Relaxed structures from a DFT study of interstitial H near the interface of Si3N4 on Si(111)

They can include metastable forms and reference structures, such as a clean host or a free molecule. Learned potentials proposed many of the starting structures, and made any amorphous part.

A periodic cell (H26N83Si172, charge +1), relaxed in r2SCAN:
281
Lattice="11.5491 0 0 0 13.3358 0 -0.9832 0.6514 26.3475" pbc="T T T"
Si 1.667 3.079 0.396
Si 7.474 6.528 0.403
Si 11.225 6.662 0.442
Si 3.644 6.948 0.601
Si 1.78 10.235 0.599
Si 10.94 0.4 0.723
Si 5.338 3.65 0.686
Si 5.712 10.165 0.703
Si 3.785 0.137 0.791
Si 9.338 10.207 0.899
Si 9.296 3.445 1.023
Si 7.502 0.151 1.082
Si 1.717 5.559 1.076
Si 11.358 8.996 1.24
Si 1.592 12.518 1.302
Si 7.513 8.831 1.392
Si 3.611 2.342 1.546
Si 5.519 5.802 1.546
Si 3.68 9.137 1.477
Si 9.379 5.717 1.607
Si 7.29 2.446 1.666
Si 11.335 2.438 1.71
Si 5.606 12.3 1.679
Si 9.4 12.355 1.838
Si 1.715 5.665 3.604
Si 11.364 9.031 3.691
Si 1.663 12.461 3.745
Si 7.475 8.982 3.794
Si 3.648 9.083 3.822
Si 3.611 2.394 3.894
Si 9.385 5.745 3.931
Si 5.556 5.767 3.896
Si 7.42 2.418 3.982
Si 11.332 2.409 4.013
Si 5.532 12.394 3.98
Si 9.425 12.394 4.104
Si 1.721 7.891 4.51
Si 3.61 4.628 4.618
Si 11.36 4.657 4.645
Si 9.443 7.979 4.626
Si -0.159 11.243 4.631
Si 3.57 11.303 4.612
Si 1.713 1.279 4.721
Si 5.524 1.292 4.745
Si 7.462 4.642 4.722
Si 5.548 7.977 4.684
Si 7.463 11.227 4.671
Si 9.373 1.313 4.764
Si 1.717 7.908 6.913
Si -0.229 4.625 7.008
Si 3.615 4.608 7.007
Si 5.536 7.967 7.032
Si 9.408 7.958 6.981
Si -0.196 11.292 6.985
Si 3.597 11.293 6.954
Si 7.437 11.275 7.021
Si 1.702 1.29 7.071
Si 5.531 1.298 7.082
Si 9.367 1.293 7.106
Si 7.472 4.63 7.059
Si 1.711 10.146 7.712
Si 9.4 10.189 7.717
Si 1.68 3.525 7.843
Si -0.209 6.84 7.761
Si 3.629 6.815 7.801
Si 7.469 6.859 7.793
Si 5.51 10.196 7.811
Si -0.227 13.524 7.839
Si 3.627 13.482 7.81
Si 5.559 3.529 7.867
Si 9.391 3.514 7.867
Si 7.434 13.501 7.883
Si 1.704 10.188 10.036
Si 9.375 10.187 10.034
Si -0.216 6.825 10.106
Si 7.445 6.842 10.137
Si 3.644 13.475 10.138
Si 1.657 3.532 10.218
Si 5.589 3.525 10.248
Si 9.365 3.489 10.24
Si 3.648 6.788 10.171
Si 5.504 10.197 10.167
Si -0.232 13.562 10.209
Si 7.415 13.497 10.271
Si -0.228 9.084 10.72
Si 3.625 2.378 10.824
Si 3.574 9.029 10.84
Si 7.465 9.076 10.841
Si 9.38 5.745 10.892
Si 1.713 12.404 10.889
Si 9.396 12.377 10.874
Si 1.7 5.766 11.01
Si -0.262 2.453 11.122
Si 5.588 5.739 11.11
Si 5.489 12.368 11.121
Si 7.468 2.367 11.175
Si -0.27 9.093 13
Si 3.611 2.386 13.112
Si 3.477 9.047 13.149
Si 9.379 5.807 13.215
Si 7.401 9.089 13.16
Si 9.389 12.348 13.186
Si 1.686 12.472 13.224
Si 1.78 5.818 13.393
Si 7.482 2.321 13.649
Si -0.298 2.576 13.557
Si 5.653 5.752 13.551
Si 5.406 12.321 13.555
Si 9.377 8.055 13.876
Si -0.186 11.268 13.879
Si 1.68 1.399 14.037
Si 5.438 8.095 14.009
Si 7.466 11.255 14.014
Si 3.689 4.534 14.052
Si 1.531 8.07 14.085
Si -0.23 5.033 14.239
Si 3.388 11.122 14.183
Si 9.534 1.065 14.283
Si 5.322 1.232 14.302
Si 7.697 4.658 14.414
H 7.665 11.039 15.477
N 9.69 8.204 15.587
N 5.338 8.638 15.648
N 0.139 11.223 15.615
N 1.958 1.557 15.741
N 3.607 3.979 15.663
H 7.049 2.236 15.803
N 1.028 8.421 15.799
N 2.97 10.436 15.802
N 9.814 13.563 15.826
N -0.508 5.83 15.866
N 4.768 1.268 16.008
H 9.361 9.078 15.99
N 8.188 4.756 16.108
Si 3.377 2.338 16.27
Si -0.422 7.589 16.322
H 6.047 8.245 16.265
Si 1.303 10.102 16.324
H 1.522 0.912 16.406
Si 4.244 9.528 16.633
Si 10.926 12.383 16.642
Si 9.81 4.931 16.741
N 7.13 2.255 16.819
H -0.198 3.086 16.771
N 10.398 3.331 17.012
Si 8.701 13.298 17.131
N 6.973 12.961 17.188
Si 5.918 1.137 17.325
Si 7.159 3.926 17.343
Si 4.091 4.49 17.271
N 5.704 4.678 17.541
H 8.202 7.656 17.504
H 3.161 7.603 17.565
N 9.61 11.834 17.593
H 3.413 12.437 17.553
H 2.03 5.396 17.728
N 5.129 10.55 17.669
N 0.573 13.076 17.719
N 3.327 2.978 17.828
N 3.588 8.494 17.814
N 10.837 8.118 18.038
N 0.948 10.4 18.02
Si 6.525 11.477 18.006
N 2.962 5.572 18.093
H 0.196 0.541 18.227
N 9.693 5.735 18.27
N 9.266 0.945 18.404
Si 9.691 2.594 18.383
Si 9.295 7.356 18.423
N 7.764 10.295 18.445
N 3.129 12.18 18.494
N 8.248 3.553 18.706
Si 1.466 11.955 18.703
N 5.081 1.427 18.928
H 10.401 5.423 18.929
Si 0.071 9.307 19.032
Si 9.18 11.119 19.06
Si 4.354 11.163 19.154
H 7.116 0.857 19.344
Si 4.371 8.391 19.329
Si 3.86 2.652 19.363
N 6.062 8.053 19.354
N 5.783 12.062 19.44
H 0.11 3.259 19.518
N -0.597 2.538 19.608
Si 7.266 9.215 19.618
Si 8.435 0.49 19.821
Si 3.106 5.582 19.823
H 1.873 1.552 19.959
N 8.454 7.787 19.962
N 10.301 10.102 19.958
Si 5.438 13.575 20.102
N 3.65 7.159 20.203
N 8.479 12.185 20.234
Si 7.916 4.06 20.275
N 4.158 4.216 20.268
N 4.05 9.85 20.272
N 2.559 2.171 20.382
N 6.807 5.378 20.373
N 1.146 8.973 20.364
N 1.379 12.01 20.439
Si 6.847 6.995 20.454
N 1.609 5.966 20.779
H 9.032 7.918 20.803
Si 2.148 7.654 20.92
N 8.854 1.501 21.082
N 6.712 3.156 21.146
Si 10.235 2.478 21.169
N 9.398 4.067 21.199
Si 5.591 4.42 21.222
N 7.096 9.889 21.156
N 4.196 12.978 21.221
Si 1.316 10.513 21.367
N 6.428 0.592 21.468
Si 2.572 12.676 21.634
Si 10.193 10.023 21.734
Si 7.688 11.457 21.658
Si 7.423 1.868 21.942
Si 3.694 9.76 22.044
Si 2.243 2.441 22.051
N 6.497 7.361 22.107
Si 0.966 5.362 22.263
N 0.96 3.638 22.378
N 2.669 8.369 22.409
N 2.657 11.073 22.361
N -0.512 1.684 22.513
Si 6.501 8.973 22.506
N 0.099 10.426 22.499
N 9.07 11.052 22.533
Si 5.405 13.068 22.475
Si 9.585 4.903 22.643
N -0.64 6.024 22.593
N 2.207 0.734 22.675
N 9.648 8.584 22.714
H 10.504 0.874 22.81
N 5.334 4.981 22.88
N 6.491 11.863 22.933
N 5.008 9.59 23.068
N 3.456 2.836 23.237
N 8.177 5.585 23.28
Si 6.553 6.143 23.343
N 1.956 5.963 23.53
N 7.623 2.03 23.624
Si -0.061 2.933 23.628
Si 10.582 7.384 23.62
Si 8.887 9.808 23.733
N 10.036 3.763 23.839
N 4.933 13.913 23.849
Si 3.356 1.213 23.904
Si 2.07 7.639 23.858
Si 4.483 3.968 24.028
N 7.251 9.502 24.027
Si 5.941 10.664 24.054
N 0.458 8.216 24.155
Si 0.157 9.932 24.154
H 2.027 5.352 24.336
Si 6.239 1.495 24.533
Si 8.871 2.789 24.679
N 10.13 10.135 24.869
H 2.002 11.211 24.897
N 5.485 2.941 25.007
Si 8.367 5.79 24.977
N 6.767 6.566 25.091
N 9.735 6.887 25.13
H 3.923 8.341 25.073
N 0.683 2.743 25.207
N 3.051 7.852 25.249
N 1.121 10.833 25.224
H 10.049 11.09 25.204
Si 0.9 0.968 25.348
H 3.749 5.839 25.309
H 4.982 12.264 25.255
N 2.666 0.83 25.409
H 6.234 3.541 25.367
N 3.954 4.849 25.401
N 5.066 11.253 25.38
N 9.521 1.509 25.536
N 8.265 4.171 25.642
H 7.886 13.832 25.61
H 8.135 11.274 25.832
N 6.871 13.892 25.768

A periodic cell (H26N83Si172, net moment 1 μB), relaxed in r2SCAN:
281
Lattice="11.5491 0 0 0 13.3358 0 -0.9832 0.6514 26.3475" pbc="T T T"
Si 7.394 6.592 0.415
Si 11.154 6.716 0.456
Si 1.574 3.32 0.58
Si 3.629 6.947 0.582
Si 1.842 10.161 0.618
Si 5.238 3.654 0.671
Si 5.727 10.23 0.703
Si 3.762 0.192 0.757
Si 9.359 10.233 0.887
Si 9.242 3.511 0.983
Si 7.553 0.233 1.113
Si 11.253 0.291 1.084
Si 1.649 5.678 1.16
Si 11.361 9.018 1.248
Si 1.795 12.396 1.304
Si 7.498 8.885 1.383
Si 5.455 5.792 1.532
Si 3.726 9.115 1.462
Si 3.514 2.375 1.58
Si 7.227 2.51 1.619
Si 9.298 5.758 1.586
Si 5.616 12.395 1.609
Si 11.21 2.496 1.704
Si 9.419 12.386 1.817
Si 1.679 5.71 3.65
Si 11.35 9.047 3.7
Si 1.693 12.428 3.747
Si 7.466 9.008 3.792
Si 3.658 9.086 3.817
Si 3.581 2.41 3.915
Si 7.392 2.445 3.949
Si 5.526 5.773 3.889
Si 9.353 5.766 3.923
Si 5.521 12.424 3.93
Si 11.281 2.415 4.013
Si 9.423 12.403 4.094
Si 1.71 7.928 4.518
Si 3.577 4.644 4.62
Si 11.315 4.663 4.637
Si 9.421 7.992 4.62
Si -0.166 11.26 4.62
Si 3.59 11.301 4.616
Si 7.439 11.257 4.638
Si 1.671 1.273 4.685
Si 5.499 1.309 4.724
Si 7.431 4.655 4.71
Si 5.541 7.98 4.673
Si 9.328 1.321 4.75
Si 1.71 7.927 6.914
Si 1.684 1.287 7.042
Si -0.247 4.631 7.003
Si 3.599 4.619 7.006
Si 5.533 7.973 7.024
Si 9.397 7.967 6.979
Si -0.201 11.297 6.973
Si 3.617 11.291 6.954
Si 7.433 11.286 6.998
Si 5.524 1.306 7.065
Si 9.345 1.297 7.094
Si 7.456 4.638 7.051
Si -0.22 6.846 7.746
Si 1.708 10.163 7.697
Si 9.388 10.2 7.699
Si -0.248 0.192 7.819
Si 1.663 3.523 7.821
Si 3.617 6.825 7.789
Si 7.454 6.863 7.785
Si 5.514 10.197 7.807
Si 3.613 13.489 7.784
Si 5.542 3.533 7.853
Si 9.37 3.515 7.853
Si 7.415 13.503 7.87
Si 1.702 10.19 10.021
Si 9.374 10.192 10.021
Si -0.218 6.827 10.093
Si 7.431 6.843 10.132
Si 3.637 13.477 10.118
Si 1.654 3.527 10.2
Si 5.579 3.523 10.237
Si 9.356 3.489 10.228
Si 3.639 6.794 10.157
Si 5.51 10.196 10.162
Si -0.243 13.56 10.192
Si 7.41 13.494 10.258
Si -0.236 9.085 10.701
Si 3.618 2.373 10.816
Si 3.568 9.033 10.821
Si 7.464 9.078 10.827
Si 9.369 5.748 10.859
Si 1.702 12.403 10.86
Si 9.385 12.377 10.87
Si 1.694 5.76 10.991
Si -0.269 2.45 11.098
Si 5.563 5.734 11.097
Si 5.479 12.371 11.103
Si 7.455 2.361 11.155
Si -0.267 9.084 12.985
Si 3.609 2.363 13.11
Si 3.483 9.047 13.131
Si 7.407 9.087 13.144
Si 9.366 5.811 13.178
Si 9.389 12.348 13.19
Si 1.678 12.456 13.195
Si 1.784 5.807 13.38
Si -0.291 2.575 13.533
Si 5.608 5.736 13.542
Si 5.406 12.324 13.542
Si 7.476 2.314 13.631
Si 9.372 8.053 13.857
Si -0.193 11.255 13.868
Si 1.669 1.37 14.008
Si 5.44 8.088 13.98
Si 7.457 11.252 14.008
Si 3.651 4.489 14.077
Si 1.535 8.061 14.056
Si -0.243 5.036 14.186
Si 3.391 11.125 14.155
Si 9.542 1.071 14.274
Si 5.319 1.222 14.312
Si 7.65 4.661 14.333
H 7.644 11.044 15.478
N 9.687 8.223 15.574
N 5.377 8.673 15.608
N 0.15 11.218 15.608
N 1.949 1.463 15.717
N 3.532 3.894 15.681
H 7.112 2.143 15.782
N -0.533 5.865 15.806
N 1.041 8.423 15.779
N 2.997 10.45 15.79
N 9.856 13.595 15.837
N 4.775 1.241 16.038
N 8.114 4.801 16.032
H 9.374 9.113 15.954
H 6.118 8.316 16.209
Si 3.339 2.251 16.291
Si -0.42 7.609 16.293
Si 1.329 10.099 16.301
H 1.533 0.784 16.361
H -0.268 3.157 16.644
Si 9.741 4.998 16.636
Si 4.293 9.558 16.602
Si -0.582 12.398 16.633
N 7.159 2.244 16.796
N 10.319 3.386 16.869
N 7.047 13.011 17.227
Si 8.769 13.37 17.174
Si 5.935 1.149 17.346
Si 7.113 3.936 17.25
Si 4.024 4.395 17.279
N 5.637 4.615 17.497
H 3.181 7.634 17.488
H 8.185 7.814 17.5
H 3.511 12.417 17.545
N 5.214 10.558 17.641
N 9.672 11.908 17.635
H 1.972 5.366 17.68
N 0.654 13.05 17.703
N 3.632 8.501 17.767
N 3.255 2.871 17.869
N 10.842 8.143 18.024
N 0.998 10.383 18.003
Si 6.611 11.495 17.982
N 2.904 5.504 18.057
H 0.302 0.537 18.187
N 9.61 5.796 18.161
Si 9.675 2.711 18.29
N 9.408 1.036 18.421
Si 9.277 7.419 18.38
N 7.853 10.353 18.484
N 3.218 12.15 18.48
N 8.201 3.613 18.622
Si 1.553 11.922 18.68
H 10.22 5.415 18.877
N 5.106 1.418 18.975
Si 0.096 9.316 19.017
Si 4.453 11.146 19.149
Si 9.25 11.201 19.102
H 0.224 3.409 19.226
N 6.101 8.119 19.321
Si 4.4 8.366 19.279
Si 3.718 2.545 19.444
N 5.891 12.054 19.427
H 7.346 1.084 19.484
N -0.594 2.872 19.482
Si 7.321 9.258 19.631
Si 3.062 5.536 19.772
Si 8.682 0.654 19.918
H 1.696 1.503 19.904
N 8.458 7.785 19.961
N 10.352 10.14 19.971
Si 7.803 4.196 20.14
N 3.668 7.106 20.124
Si 5.547 13.559 20.107
N 4.114 9.807 20.243
N 4.061 4.138 20.259
N 6.618 5.429 20.269
N 1.179 8.955 20.342
N 8.603 12.315 20.283
Si 6.805 7.032 20.427
N 1.49 11.951 20.41
N 2.367 2.029 20.459
N 1.55 5.999 20.677
H 9.052 7.9 20.791
Si 2.18 7.634 20.857
Si 10.335 3.096 21.036
N 9.296 4.5 20.955
N 6.744 3.233 21.119
N 9.13 1.787 21.17
Si 5.502 4.415 21.186
N 7.188 9.94 21.172
N 4.36 12.889 21.206
Si 1.366 10.472 21.342
N 6.551 0.632 21.479
Si 2.741 12.526 21.589
Si 10.235 10.067 21.745
Si 7.769 11.53 21.68
Si 7.522 1.968 21.895
N 0.415 3.679 22.009
Si 3.762 9.66 22.018
Si 0.779 5.405 22.085
N 6.453 7.391 22.081
Si 1.87 2.065 22.202
N 2.729 10.945 22.319
N 2.744 8.247 22.373
Si 9.419 5.076 22.524
Si 6.579 9 22.508
N 0.161 10.412 22.49
Si 5.502 13.102 22.486
N -0.756 6.109 22.579
N 9.142 11.123 22.56
N 9.645 8.648 22.711
N 2.401 13.756 22.663
N 5.2 4.979 22.841
N 6.575 11.905 22.975
N 5.075 9.599 23.052
N 3.193 2.776 23.208
N 8.049 5.646 23.273
Si 6.405 6.168 23.331
N 0.454 1.654 23.413
N 9.823 3.645 23.444
N 1.83 5.834 23.4
N 7.564 2.078 23.585
Si 10.543 7.454 23.626
Si -0.113 3.216 23.681
Si 2.047 7.529 23.786
Si 8.934 9.878 23.751
Si 3.335 1.137 23.886
N 4.949 13.922 23.859
Si 4.258 3.936 23.96
N 7.303 9.535 24.037
N 0.474 8.19 24.114
Si 0.227 9.926 24.147
Si 5.978 10.681 24.052
H 1.724 5.275 24.244
Si 6.204 1.568 24.516
Si 8.712 2.954 24.541
N 5.363 2.966 24.911
N 10.201 10.149 24.868
H 2.076 11.164 24.921
Si 8.269 5.916 24.96
H 3.926 8.109 25.002
Si 0.833 1.481 25.104
N 6.653 6.627 25.072
N 9.672 6.961 25.115
N 3.008 7.715 25.194
N 1.188 10.792 25.231
H 10.164 11.093 25.238
H 4.948 12.28 25.2
N 0.506 3.278 25.301
H 6.025 3.637 25.301
H 3.549 5.784 25.293
N 2.492 1.012 25.373
H 9.43 1.976 25.378
N 3.813 4.807 25.373
N 5.1 11.284 25.367
H 7.693 13.485 25.514
N 8.284 4.282 25.578
N 6.97 0.8 25.788
H 8.175 11.298 25.808
N -0.087 13.886 26.233

A periodic cell (H26N83Si172, charge +1), relaxed in r2SCAN:
281
Lattice="11.5491 0 0 0 13.3358 0 -0.9832 0.6514 26.3475" pbc="T T T"
N 0.942 13.317 0.037
Si 7.397 6.612 0.405
Si 11.16 6.723 0.452
Si 1.602 3.361 0.6
Si 3.645 6.957 0.571
Si 1.858 10.145 0.592
Si 5.242 3.671 0.675
Si 5.739 10.237 0.696
Si 3.827 0.208 0.769
Si 11.065 0.505 0.821
Si 9.378 10.254 0.866
Si 9.219 3.555 1.013
Si 7.574 0.253 1.121
Si 1.663 5.71 1.167
Si 11.367 9.028 1.237
Si 1.877 12.374 1.293
Si 7.512 8.904 1.378
Si 5.465 5.81 1.533
Si 3.743 9.119 1.457
Si 3.525 2.387 1.598
Si 7.224 2.524 1.63
Si 9.294 5.802 1.589
Si 5.658 12.394 1.626
Si 11.215 2.595 1.729
Si 9.467 12.415 1.799
Si 1.677 5.728 3.652
Si 11.343 9.06 3.692
Si 1.625 12.484 3.716
Si 7.464 9.024 3.786
Si 3.645 9.1 3.806
Si 3.581 2.432 3.929
Si 5.52 5.795 3.888
Si 9.344 5.786 3.925
Si 5.504 12.44 3.937
Si 11.265 2.428 4.035
Si 7.376 2.463 3.959
Si 9.418 12.434 4.088
Si 1.701 7.944 4.52
Si 3.573 4.667 4.627
Si 11.308 4.686 4.634
Si 9.415 8.011 4.622
Si 3.544 11.329 4.563
Si 7.43 11.273 4.624
Si 11.36 11.27 4.622
Si 1.663 1.308 4.694
Si 5.49 1.322 4.737
Si 7.422 4.676 4.714
Si 5.534 8.004 4.669
Si 9.309 1.342 4.761
Si 1.702 7.941 6.915
Si 3.582 11.319 6.918
Si -0.254 4.644 7.003
Si 3.594 4.636 7.011
Si 5.525 7.991 7.019
Si 9.391 7.982 6.981
Si -0.212 11.314 6.977
Si 7.431 11.306 6.988
Si 1.674 1.304 7.051
Si 5.516 1.321 7.075
Si 9.336 1.312 7.104
Si 7.448 4.654 7.053
Si -0.227 6.859 7.746
Si 1.696 10.177 7.694
Si 9.379 10.214 7.697
Si -0.257 0.207 7.824
Si 1.656 3.54 7.823
Si 3.612 6.842 7.789
Si 7.446 6.88 7.783
Si 5.493 10.223 7.772
Si 3.602 13.503 7.783
Si 5.535 3.548 7.858
Si 9.362 3.532 7.856
Si 7.407 13.516 7.875
Si 1.695 10.202 10.018
Si 9.366 10.205 10.019
Si -0.224 6.836 10.093
Si 7.424 6.855 10.129
Si 5.496 10.214 10.138
Si 3.629 13.486 10.118
Si 1.648 3.538 10.202
Si 5.574 3.534 10.241
Si 9.35 3.5 10.231
Si 3.635 6.806 10.157
Si -0.25 13.57 10.197
Si 7.403 13.504 10.262
Si -0.243 9.095 10.694
Si 3.612 2.382 10.814
Si 3.562 9.045 10.813
Si 7.45 9.093 10.812
Si 9.361 5.76 10.858
Si 1.695 12.412 10.861
Si 9.378 12.387 10.871
Si 1.691 5.771 10.99
Si -0.275 2.461 11.1
Si 5.558 5.745 11.098
Si 5.471 12.38 11.1
Si 7.45 2.371 11.157
Si -0.271 9.088 12.978
Si 3.607 2.367 13.11
Si 3.479 9.054 13.125
Si 7.399 9.095 13.132
Si 9.361 5.815 13.177
Si 9.385 12.351 13.191
Si 1.674 12.46 13.196
Si 1.784 5.809 13.379
Si -0.294 2.579 13.534
Si 5.607 5.742 13.544
Si 5.402 12.327 13.539
Si 7.474 2.319 13.634
Si 9.367 8.059 13.847
Si -0.196 11.257 13.864
Si 1.667 1.374 14.007
Si 1.532 8.063 14.046
Si 5.436 8.094 13.973
Si 7.452 11.255 14.004
Si 3.652 4.491 14.078
Si -0.245 5.038 14.178
Si 3.389 11.127 14.153
Si 9.539 1.073 14.276
Si 5.319 1.224 14.31
Si 7.649 4.664 14.338
H 7.638 11.043 15.473
N 9.682 8.226 15.565
N 5.377 8.68 15.601
N 0.148 11.216 15.604
N 1.948 1.466 15.716
N 3.538 3.893 15.682
H 7.123 2.137 15.786
N -0.535 5.862 15.799
N 1.037 8.422 15.77
N 2.995 10.448 15.789
N 9.854 13.592 15.837
H 9.375 9.117 15.947
N 4.777 1.239 16.037
N 8.117 4.796 16.039
H 6.124 8.328 16.197
Si 3.341 2.249 16.289
Si -0.424 7.607 16.282
Si 1.327 10.096 16.294
H 1.534 0.784 16.357
H -0.267 3.14 16.631
Si 9.747 4.989 16.634
Si 4.29 9.555 16.599
Si -0.583 12.394 16.63
N 7.166 2.236 16.801
N 10.325 3.377 16.867
N 7.045 13.005 17.231
Si 8.767 13.362 17.173
Si 5.937 1.143 17.345
Si 7.119 3.928 17.258
Si 4.032 4.389 17.281
N 5.643 4.605 17.509
H 3.178 7.628 17.482
H 8.181 7.78 17.494
H 3.512 12.414 17.548
N 5.212 10.551 17.643
N 9.67 11.899 17.631
H 1.977 5.35 17.684
N 0.653 13.043 17.702
N 3.632 8.493 17.764
N 3.26 2.864 17.87
N 10.84 8.134 18.015
N 0.998 10.376 17.999
Si 6.609 11.487 17.983
N 2.909 5.493 18.062
H 0.304 0.532 18.186
N 9.626 5.78 18.166
Si 9.681 2.699 18.286
N 9.412 1.025 18.423
Si 9.28 7.403 18.375
N 7.85 10.341 18.481
N 3.217 12.146 18.483
N 8.21 3.6 18.631
Si 1.551 11.915 18.675
H 10.294 5.43 18.846
N 5.113 1.412 18.978
Si 0.097 9.305 19.008
Si 4.451 11.138 19.147
Si 9.249 11.187 19.094
H 0.241 3.383 19.22
N 6.099 8.103 19.323
Si 4.398 8.355 19.276
Si 3.726 2.537 19.442
N 5.891 12.043 19.433
H 7.354 1.08 19.498
N -0.58 2.851 19.477
Si 7.319 9.244 19.625
Si 3.07 5.522 19.774
Si 8.689 0.636 19.918
H 1.709 1.488 19.91
N 8.458 7.773 19.955
N 10.352 10.125 19.964
N 3.666 7.095 20.124
Si 5.548 13.55 20.108
Si 7.818 4.18 20.151
N 4.112 9.797 20.241
N 4.072 4.127 20.265
N 6.634 5.412 20.28
N 1.179 8.94 20.336
N 8.604 12.298 20.282
Si 6.811 7.018 20.424
N 1.488 11.942 20.407
N 2.372 2.03 20.461
N 1.555 5.974 20.687
H 9.053 7.888 20.784
Si 2.177 7.619 20.855
Si 10.346 3.061 21.025
N 9.312 4.463 20.98
N 6.761 3.221 21.142
N 9.145 1.758 21.183
Si 5.513 4.399 21.189
N 7.186 9.924 21.169
N 4.357 12.886 21.209
Si 1.368 10.46 21.333
N 6.553 0.622 21.487
Si 2.736 12.519 21.585
Si 10.237 10.047 21.734
Si 7.771 11.512 21.674
Si 7.535 1.946 21.902
N 0.431 3.631 22.039
Si 3.761 9.651 22.012
Si 0.796 5.376 22.098
N 6.466 7.374 22.082
Si 1.869 2.072 22.201
N 2.728 10.938 22.318
N 2.743 8.238 22.369
Si 9.429 5.042 22.546
Si 6.578 8.985 22.503
N 0.161 10.392 22.481
Si 5.502 13.087 22.483
N -0.742 6.068 22.601
N 9.144 11.099 22.555
N 9.651 8.62 22.706
N 2.387 13.757 22.658
N 5.205 4.966 22.845
N 6.579 11.892 22.976
N 5.074 9.584 23.05
N 3.184 2.773 23.22
N 8.054 5.614 23.286
Si 6.412 6.154 23.33
N 1.847 5.816 23.408
N 0.44 1.62 23.492
N 9.831 3.623 23.501
N 7.577 2.052 23.607
Si 10.552 7.432 23.624
Si -0.108 3.19 23.715
Si 8.936 9.852 23.741
Si 2.056 7.517 23.78
Si 3.331 1.129 23.879
N 4.943 13.909 23.855
Si 4.257 3.933 23.961
N 7.304 9.519 24.035
Si 5.98 10.666 24.047
N 0.48 8.172 24.113
Si 0.228 9.907 24.133
H 1.731 5.271 24.26
Si 6.191 1.552 24.519
Si 8.684 2.961 24.558
N 5.362 2.956 24.909
N 10.203 10.127 24.861
H 2.085 11.137 24.891
Si 8.273 5.91 24.968
H 3.932 8.119 24.987
N 6.66 6.62 25.074
N 9.678 6.949 25.118
Si 0.874 1.513 25.162
N 3.02 7.716 25.186
N 1.189 10.789 25.208
H 10.163 11.077 25.216
H 4.925 12.268 25.172
N 0.524 3.292 25.335
H 6.019 3.626 25.307
H 3.569 5.787 25.289
N 2.518 1.01 25.392
N 3.82 4.807 25.376
N 5.105 11.281 25.361
H 9.37 1.939 25.498
H 7.558 13.356 25.506
N 8.278 4.271 25.607
N 6.948 0.776 25.792
H 8.19 11.321 25.788
